Calculated properties

ωB97X-D3(BJ) gives the transition state of the gas-phase protolysis Ta(CH3O)5 + N2H4 → Ta(NH2NH)(CH3O)4 + CH3OH (singlet path) a r_H–O (forming bond) of 1.12 angstrom and a Mayer bond order (MBO) of the H–O bond being formed of 0.59. r2SCAN ΔSCF on r2SCAN+rVV10 geometries predicts that a Cl atom (bonded to Cl) of intact adsorbed Cl2 on bare anatase TiO2(101) (coverage 0.86 per nm²) (remark: not checked against measurements) has an initial-state term of ΔE_B(Cl 2p3/2) relative to Cl bonded to Cl in gaseous Cl2 of 0.59 eV. RPBE//rev-vdW-DF2 gives the reaction SiFI* → SiF* + I* on Co/Si-terminated CoSi2(110) (remark: not checked against measurements) an energy change of the surface reaction, each species adsorbed on its own of -0.61 eV. RPBE on rescaled r2SCAN geometries gives a free-standing [100] NW (diameter 0.76 nm) of AlSc (Pm-3m) (8 atoms per unit cell, composition Al4Sc4) a largest local magnetic moment on any atom of 0.15 μB, a minimum local magnetic moment (negative if antiparallel to the largest) of 0.00 μB and a summed site magnetic moments Σm_i per 8-atom cell of 0.43 μB. RPBE//r2SCAN+rVV10 gives the reaction N-H* + AlMeCl2 → N-AlCl2* + CH4 (first ligand exchange) on β-Si3N4(0001) (NH2: 6.0/nm², NH: 6.0/nm²) (computational cell spanning 1.50 nm^2) (remark: r2SCAN+rVV10 missed its lab check on barriers) an activation energy from the adsorbed state of 1.52 eV, a transition-state energy relative to the separated reactants of 0.49 eV and a backward activation energy from the adsorbed product complex of 1.15 eV. HSE06 ΔSCF predicts that a Si atom (bonded to 4 O at 1.60 to 1.64 Å; 5.9 Å into the amorphous SiO2 from the interface) in a stack of amorphous SiO2/rutile SnO2(101) interface (remark: atoms' shifts narrowly missed their lab check; one small model of the interface; the frozen core made Si's shifts 12% too large in test molecules) has an E_B − ⟨E_B⟩ for Si 2p (average taken inside the amorphous SiO2) of 0.01 eV. HSE gives the Mg_Si–B_C complex in 4H-CSi (P63mc) (on the quasi-cubic site of C and the quasi-cubic site of Si, net spin 1 μB at charge -2 and 0 μB at charge -3) (remark: the pair isn't bound at some charges; such energies were too low in their lab check) a vertical optical ionization energy, electron to the conduction band, initial charge state -3 of 0.46 eV and a vertical emission energy for radiative hole capture at charge state -3 of 2.68 eV. HISS predicts that a Si dangling bond (backed by three C) with added SH near the interface of Al2O3 on 4H-SiC(0001) (0.9 Å into the 4H-SiC from interface 1, the Si face, (0001), of 4H-SiC against Al2O3) (remark: one site in one model; the site was built around H, so may be tight; a lower structure may be missing; the passivant also bonds to other atoms; a nearby site is lower; a lower state of another sort isn't counted; its depth differs with its charge; not checked against measurements) has a BE relative to a free SH radical (positive = bound), charge state 0 initial and final of 1.38 eV, a binding energy (positive if bound) relative to a free SH radical (Fermi level at mid-gap of 4H-SiC) of 1.25 eV and a binding energy (positive if bound) relative to a free SH radical (Fermi level at the CBM of 4H-SiC) of 0.71 eV. PBEsol on r2SCAN+rVV10 geometries gives a shorted capacitor of polar (Pca21) Hf0.5Zr0.5O2 (001) between Ti-ended TiN(111) electrodes (8 cation planes thick, ordered alloy, rock-salt TiN strained to fit the film, abrupt single-domain model, polarization counted from cubic fluorite) (remark: not checked against measurements; the film became distorted at an interface) a through-thickness electric field in the film (positive along P, negative against it) of -2.7 MV/cm. HSE06 on r2SCAN geometries predicts that a Zn atom (bonded to 3 O; to 4 O without the defect; 2.73 Å from the defect) at an O vacancy holding one H (charge -1; as H on metal; the missing O was bonded to 1 Ga and 3 Zn; nearest metals Ga at 1.6 Å, Zn at 1.8 Å, Zn at 2.1 Å, Zn at 2.7 Å and Ga at 3.2 Å) in amorphous gallium-zinc oxide (1:5 Ga:Zn) (remark: such values missed their lab check; a learned potential made the glass; metals trap two of the electrons, and in HSE06 such forms are almost never as stable as charge +1) has a ⁶⁷Zn quadrupole coupling C_Q (eQV_zz/h) of 58.9 MHz. HSE gives the O_i–Ga_Zn complex in GaInO4Zn (P2/m) (ordered cations, spin moment of 1 μB in the 0 charge state and 0 μB in the -1 charge state) (remark: one charge is never the lowest (negative U); such barriers missed their lab check, and real ones can be far lower) a classical thermal barrier for electron capture from the 1D configuration-coordinate model, starting charge state 0 of 0.03 eV, a Marcus barrier for electron capture in charge state 0 of 0.01 eV, a hole capture barrier E_b (classical, CCD, initial charge state q = -1) of 0.10 eV and a Marcus barrier height for hole trapping at the defect with charge -1 of 0.01 eV. rev-vdW-DF2//r2SCAN+rVV10 gives the reaction O-W(NtBu)2(NMe2)* + H → O-W(NtBu)2(NMeCH2)* + H2 (hydrogen abstraction by a radical; following O-H* + W(NtBu)2(NMe2)2 → O-W(NtBu)2(NMe2)* + HNMe2; the grafted W is bonded to one O of the surface) on α-cristobalite SiO2(101) with 4.9 single silanols per nm² (1.63 nm² cell) (remark: not checked against measurements) an E_rxn (non-interacting reactants to non-interacting products) of -0.76 eV, an energy of the adsorbed products relative to the separated reactants, prior to desorption of -0.81 eV and a desorption energy of the gas-phase product of 0.05 eV. PBEsol ΔSCF on HSE06 geometries gives an N atom (bonded to 3 Si at 1.76 to 1.77 Å; 3.4 Å from the defect's centre; 0.7 Å into the amorphous Si3N4 from the interface) at an N vacancy (charge 0; spin moment 1 μB; 1.2 Å into the amorphous Si3N4 from the interface) in a stack of Si(111) with an overlayer of Si3N4 (remark: atoms' shifts narrowly missed their lab check; one small model of the interface; the mean of any spin-split line) a change in the same atom's N 1s binding energy on introducing the defect of -0.22 eV. ωB97M-V//ωB97X-D3(BJ) predicts that gaseous PGMEA (name: 1-methoxy-2-propyl acetate) (remark: the ion is at best metastable) has an O 2p character of the excess-electron orbital in the fragmented anion of 79 %, a C 2p character of the excess-electron orbital in the fragmented anion of 15 % and an rms radius of the added electron's orbital after fragmentation of the anion of 1.9 angstrom. HSE gives P substituting for In near the interface of Al2O3 with In-terminated InP(001) (IF 1, upper cation-terminated (001) InP face against Al2O3, depth 0.9 Å in InP, NN: 2 O, 2 P) (remark: one site in one model; a metastable level; includes a wider rearrangement of the stack; a charge may be bound only by the small cell; this method missed its lab check; includes rebonding) a configuration coordinate displacement ΔQ for the +1/0 transition of 20.7 amu^½ Å. r²SCAN gives an O vacancy near the o-HfO2(100)/a-Al2O3 interface (interface 1, depth 1.3 Å into a-Al2O3, 3 aluminum neighbors) (remark: one site in one model; a metastable level in HSE06; includes a wider rearrangement of the stack; not converged with the cell's size; a lower structure may be missing; the same calculation in HSE06 missed its lab check) a (+2/+1) charge transition level above the VBM of orthorhombic HfO2 of 3.62 eV. r²SCAN predicts that Ti at the Σ11 (332)[1-10] symmetric tilt grain boundary in fcc Cu (0.83 solute atoms per nm²) (remark: this method missed its lab check) has an energy change on moving the solute from its most stable bulk Cu site to the most stable segregation site (negative if bound) of -0.31 eV. r2SCAN (VASP) gives interstitial copper at an intrinsic stacking fault on the (111) plane of AlSb (F-43m) (+1 charge state, referenced to its preferred bulk site on the energetically favored side of the polar fault) (remark: not checked against measurements; uncertain by about 0.005 eV from the potential step across the fault) a relative energy of the site adjacent to 3 Al and 3 Sb atoms at a distance of 0.0 Å from the middle of the fault of -0.074 eV, a site energy at 1.8 Å from the fault center toward the anion face, next to 3 Al and 3 Sb of -0.056 eV, a site energy E_site for a position adjacent to 3 Al and 3 Sb, offset 1.8 Å from the middle of the fault toward the cation-polar face of -0.061 eV, a site energy E_site for a position adjacent to 3 Sb and 3 Al, offset 3.6 Å from the middle of the fault toward the cation-polar face of -0.042 eV, a site energy at 3.6 Å from the fault center toward the anion face, next to 3 Al and 3 Sb of -0.014 eV and a site energy E_site for a position adjacent to 3 Al and 3 Sb, offset 5.4 Å from the middle of the fault toward the cation-polar face of -0.015 eV. PBEsol on HSE06 geometries gives Zr_Al in wurtzite AlN (P63mc) (charge -1, spin 1, about C3v symmetry, nucleus: Al with 4 N at 1.83 to 1.90 Å, 3.2 Å from the atom with the most spin, mean of 6 alike) a ²⁷Al C_Q of -3.56 MHz and a net unpaired spin inside the atomic Voronoi polyhedron of 0.020 electrons. r2SCAN on HSE06 geometries predicts that C on Al's site next to Zr on Al's site in alpha-Al2O3 (R-3c) (charge +1, spin 1/2, about C3 symmetry, nucleus: Al with 6 O at 1.77 to 2.21 Å, 3.0 Å from the atom with the most spin, mean of 3 alike) (remark: this charge is never the stable one; the sign means little, as η is near 1) has a ²⁷Al C_Q of -6.95 MHz. HISS predicts that substitutional N on an O site near the amorphous Al2O3/amorphous In3GaZn2O8 interface (interface 1, depth 0.2 Å into a-Al2O3, 3 aluminum neighbors) (remark: one site in one model; the same calculation in HSE06 missed its lab check) has an effective Hubbard correlation energy U of the defect at charge 0 of 0.16 eV. CCSD(T)//ωB97X-D3(BJ) gives the gas-phase dissociation BMe2(CH2tBu) → BMe2 + CH2tBu (remark: not checked against measurements) a bond cleavage energy at 0 K of 4.26 eV. rev-vdW-DF2 gives SiH3SiHSiH3 adsorbed on Sc/Si-terminated ScSi(010) (axes c < a < b) a q_Bader(ads) of -0.93 e, a ΔΦ (after minus before adsorption) at one adsorbate per 1.16 nm² of 0.60 eV and a maximum harmonic vibrational wavenumber of the adsorbate of 2135 cm⁻¹. harmonic transition-state theory on optB88-vdW//rev-vdW-DF2 predicts that the reaction Ir(C2H4)2(acac)* → Ir(CH3C(O)CC(CH3)O)(C2H4)2* + H* on Ir(211) precovered with 7.7 O per nm² (1.82 nm² cell, acac: acetylacetonate) (remark: the same calculation in rev-vdW-DF2 missed its lab check on clean surfaces' barriers; may be too fast, as any rise to the separated fragments isn't counted) has a log10(k_f/s⁻¹) at 200 °C of -6.0, a log10(k_f/s⁻¹) at 300 °C of -2.9, a log10(k_f/s⁻¹) at 400 °C of -0.7 and a log10(s_r) at 300 °C, with s_r the reactive sticking coefficient without blocking by the layer of -1.2. r2SCAN+rVV10 predicts that the band of the N-H stretch of weakly hydrogen-bonded NH bonded to Ga and Si (one mode per cell) at the reacting site after the step N-H* + SiMe3(NMe2) → N-SiMe3* + HNMe2 on GaN(10-10) passivated with one NH2 group on every outermost Ga and one H atom on every outermost N (slab model with a cell area of 1.0 nm²) (remark: the product may have lower forms; rough for a hydrogen-bonded group) has a ν_anh (Morse estimate) of 3246 cm⁻¹. PBEsol on r2SCAN+rVV10 geometries predicts that a slab model of the tetragonal ZrO2 (101) surface (P42/nmc, free-standing, 6 cation layers) (2 In on Zr sites and 1 O vacancy per 45 Å² cell, dopants in the innermost layers, clean surfaces, indices of the 3.6 × 3.6 × 5.2 Å bulk cell) (remark: not checked against measurements; the doped film is only metastable; includes a rearrangement of a face) has a dopant solution energy per In atom, bixbyite In2O3 consumed and monoclinic ZrO2 released of 0.676 eV per In and a vacuum-level step change abs(ΔE_vac(doped) − ΔE_vac(undoped)) of 0.29 eV. GGA-PBEsol predicts that polar orthorhombic (Pca21) Hf0.5Zr0.5O2 with Ca on 3.12% of the cation sites and Ta on 6.25% of the cation sites (stress-free, one quasi-random Zr15Hf14Ta2CaO64 cell, uniform polarization reversal with the polar and spacer layers swapping roles) (remark: not checked against measurements) has an energy of the switched state referenced to the as-built state, dopants staying on the same sites of 0.5 meV per formula unit and a P_s = ΔP/2 along the c axis of 54.5 μC/cm². harmonic transition-state theory on optB88-vdW//rev-vdW-DF2 gives the reaction HCOOH* → HCOO* + H* on Ru(0001) precovered with 5.9 CH3 per nm² (1.02 nm² cell) (remark: the same calculation in rev-vdW-DF2 missed its lab check on clean surfaces' barriers; any barrier to entering the layer is left out) a log10(s_r) at 300 °C, with s_r the reactive sticking coefficient without blocking by the layer of 0.0. harmonic transition-state theory on optB88-vdW//rev-vdW-DF2 predicts that the reaction RhF6* → RhF5* + F* on Si-terminated MnP-type RhSi(011) (axes b < a < c) precovered with 10.1 F per nm² (periodic surface cell of 1.58 square nanometres) (remark: the same calculation in rev-vdW-DF2 missed its lab check on clean surfaces' barriers; the surface itself rearranges; it may split as it lands; the layer has a lower arrangement that the search missed; the saddle has no imaginary mode on a rigid slab; a structure isn't fully relaxed; the layer rearranges into a higher form than its reference, and a lower one may exist; may include a further rebuilding of the surface; may be too fast, as any rise to the separated fragments isn't counted) has a log10(k_f/s⁻¹) at 200 °C of 9.4, a log10(k_f/s⁻¹) at 300 °C of 10.1 and a log10(k_f/s⁻¹) at 400 °C of 10.6. r2SCAN+rVV10 gives beryllium- and zirconium-codoped wurtzite GaN, with 25% and 25% of cation sites occupied, respectively (relaxed lattice parameters and positions (zero stress), one Ga24Be12Zr12N48 SQS, no configurational averaging) a density ρ of 5.422 g/cm3, an effective polar optical phonon frequency in the plane normal to c of 509 cm⁻¹ and an effective polar phonon frequency for E ∥ c of 388 cm⁻¹. r²SCAN gives an O atom (bonded to 2 In and 1 Zn; 3.40 Å from the defect) at an O vacancy (charge +2; the missing O was bonded to 2 In and 1 Ga; nearest metals Ga at 2.4 Å, In at 2.4 Å, In at 2.4 Å, Zn at 3.0 Å and In at 3.6 Å) in amorphous In-Ga-Zn oxide (In:Ga:Zn = 1:2:1) (remark: such values missed their lab check; a learned potential made the glass) a ¹⁷O quadrupole coupling C_Q (eQV_zz/h) of -4.88 MHz and a quadrupole asymmetry parameter η of 0.41. r2SCAN+rVV10//rev-vdW-DF2 gives the reaction 7 AlH3(N(CH3)3)(g) + ZrF4(g) → ZrAl3(s) + 4 AlH2F(g) + 7 N(CH3)3(g) + 13/2 H2(g) (remark: this method missed its lab check, putting depositions too far uphill) an electronic energy of reaction of 3.38 eV, a Gibbs free energy change at 200 °C for gaseous reactants and products each at 1 bar of -3.07 eV, a Gibbs free energy change at 300 °C for gaseous reactants and products each at 1 bar of -4.29 eV and a Gibbs free energy change at 400 °C for gaseous reactants and products each at 1 bar of -5.51 eV.